Calculated properties

## tetragonal Ca₅Pd₂Ge (No. 140)
r2SCAN meta-GGA results
closest Pd–Pd contact distance: 2.69 angstrom
Ca–Pd nearest-neighbor distance: 3.01 angstrom
Ca–Ge nearest-neighbor distance: 3.24 angstrom

## Ca2CoSbO6 (P21/m)
r2SCAN+U results
magnetic moment per atom: 0.00 μB per atom

## monoclinic Mg₃Zn₄Al₂ (No. 12)
r2SCAN meta-GGA results
mean net atomic charge of Mg from Bader analysis: 1.57 e
mean net atomic charge of Zn from Bader analysis: -1.18 e
mean net atomic charge of Al from Bader analysis: -0.01 e

## Sr2AgSn (Fm-3m)
r2SCAN meta-GGA results
Re(ε) at 633 nm: -1.6
imaginary part of the dielectric constant at a wavelength of 633 nm: 14

## ZrTi3Mo2 (P4/mmm)
r2SCAN meta-GGA results
average volume of zirconium atoms by Bader partitioning: 21.8 Å³
average volume of titanium atoms by Bader partitioning: 12.2 Å³
average volume of molybdenum atoms by Bader partitioning: 22.6 Å³

## monoclinic Na₃YPu₂Te₆ (No. 12)
r2SCAN+rVV10 shifted to the HSE06 gap results
calculated E_onset − Eg: 0.36 eV
direct absorption onset at α = 10 μm⁻¹: 2.90 eV
linear absorption coefficient (direct transitions, 589 nm): 1.1 per μm
photovoltaic efficiency limit of a 0.5 μm film from direct optical transitions: 16.5 %

## monoclinic C₁₀H₆CdN₁₀O₆ (No. 15)
r2SCAN+rVV10 results
density of states effective mass for electrons: 18 m₀
effective DOS Nc (T = 300 K): 1.9e+21 cm^-3
gap to the next-higher conduction band: 0.00 eV
hole effective mass: 5.2 m₀
effective hole mass for density of states calculations: 8.8 m₀
effective DOS Nv (T = 300 K): 6.5e+20 cm^-3

## orthorhombic BiCr₂SbO₈ (No. 65)
r2SCAN+U results
mean net atomic charge of Bi from Bader analysis: 2.64 e
mean net atomic charge of Cr from Bader analysis: 1.95 e
mean net atomic charge of Sb from Bader analysis: 3.09 e
mean net atomic charge of O from Bader analysis: -1.20 e

## tetragonal CaLa₂Sc (No. 123)
r2SCAN meta-GGA results
La–Sc nearest-neighbor distance: 3.43 angstrom
Ca–La nearest-neighbor distance: 3.81 angstrom

## orthorhombic InPO₄ (No. 20)
r2SCAN meta-GGA results
hull distance: 113 meV atom⁻¹
cohesive energy of the solid: 5.00 eV/atom
ρ: 4.32 g/cm3
lab value: InPO4 (Cmcm): density = 4.9 g/cm³

## orthorhombic MgNiGe₂ (No. 63)
r2SCAN meta-GGA results
bulk modulus K: 94 GPa

## orthorhombic CaPt₅As₂ (No. 71)
r2SCAN meta-GGA results
ΔHf: -0.53 eV/atom

## TaNi12Sn3 (P4/mmm)
r2SCAN meta-GGA results
mean net atomic charge of Ta from Bader analysis: 1.36 e
mean net atomic charge of Ni from Bader analysis: -0.25 e
mean net atomic charge of Sn from Bader analysis: 0.55 e

## hexagonal Nb₃B₂As (No. 194)
r2SCAN meta-GGA results
average volume of niobium atoms by Bader partitioning: 12.9 Å³
average volume of boron atoms by Bader partitioning: 12.6 Å³
average volume of arsenic atoms by Bader partitioning: 20.1 Å³

## triclinic Hg₃Sb₂Br₂ (No. 2)
r2SCAN+rVV10 results
electric field gradient Vzz at Sb: -19.2 ×10²¹ V/m²
EFG asymmetry parameter η at the Sb site: 0.64
magnitude of CQ(Sb): 252 MHz
highest pure quadrupole resonance frequency of antimony: 70.8 MHz
electric field gradient Vzz at Br: 32.9 ×10²¹ V/m²
EFG asymmetry parameter η at the Br site: 0.08

## orthorhombic Y₂Cu₂Ag (No. 65)
r2SCAN meta-GGA results
unscreened free-electron (Drude) plasma energy: 4.48 eV
unscreened plasma energy (minimum over polarisation directions): 3.91 eV
lowest plasmon frequency: 11.81 eV
−ε1/ε2 at 633 nm: 0.92
αs (opaque sample): 35 %
daylight transmittance of a 10 nm film: 46 %

## SrPtZn (P4/nmm)
r2SCAN meta-GGA results
volume-specific absorption cross-section σ_abs/V of a small sphere in H₂O (400–700 nm): 19 μm²/μm³
volume-specific absorption cross-section σ_abs/V of a small sphere in H₂O (700–1350 nm): 4.9 μm²/μm³

## orthorhombic Sc₂Mn₅B₄ (No. 69)
r2SCAN meta-GGA results
electric field gradient Vzz at Sc: -1.79 ×10²¹ V/m²
EFG asymmetry parameter η at the Sc site: 0.46
magnitude of CQ(Sc): 9.51 MHz
highest pure quadrupole resonance frequency of scandium: 1.99 MHz
electric field gradient Vzz at B: 1.15 ×10²¹ V/m²
EFG asymmetry parameter η at the B site: 0.87

## tetragonal Pd₆GeSb (No. 123)
r2SCAN meta-GGA results
shear modulus: 50.4 GPa
Young's modulus (Y): 137 GPa
Poisson ratio: 0.36
ρ: 11.1 g/cm3
K: 167 GPa
elastic anisotropy index Aᵁ: 0.18

## orthorhombic Sr₃Au₄Sn₄ (No. 71)
r2SCAN meta-GGA results
unscreened free-electron (Drude) plasma energy: 4.24 eV
unscreened plasma energy (minimum over polarisation directions): 2.50 eV
lowest plasmon frequency: 11.55 eV
−ε1/ε2 at 633 nm: 0.51
αs (opaque sample): 40 %
daylight transmittance of a 10 nm film: 39 %

## rhombohedral Rb₄CaPu₃O₈ (No. 166)
r2SCAN meta-GGA results
ΔHf: -2.69 eV/atom

## tetragonal Sc₅Mg₂Ir₂Au (No. 127)
r2SCAN meta-GGA results
volume-specific absorption cross-section σ_abs/V of a small sphere in H₂O (400–700 nm): 20 μm²/μm³
volume-specific absorption cross-section σ_abs/V of a small sphere in H₂O (700–1350 nm): 5.0 μm²/μm³

## triclinic Fe₂RuIr₆ (No. 2), iridium-193 Mössbauer spectra
r2SCAN meta-GGA results
average isomer shift relative to Ir metal: 0.46 mm/s

## tetragonal Cu₂AuInS₄ (No. 121)
r2SCAN meta-GGA results
orbital-resolved DOS at EF for Cu 3d (eV⁻¹ per Cu atom): 0.72
orbital-resolved DOS at EF for Au 5d (eV⁻¹ per Au atom): 0.76
orbital-resolved DOS at EF for In 5s (eV⁻¹ per In atom): 0.019
orbital-resolved DOS at EF for In 5p (eV⁻¹ per In atom): 0.081
orbital-resolved DOS at EF for S 3p (eV⁻¹ per S atom): 0.77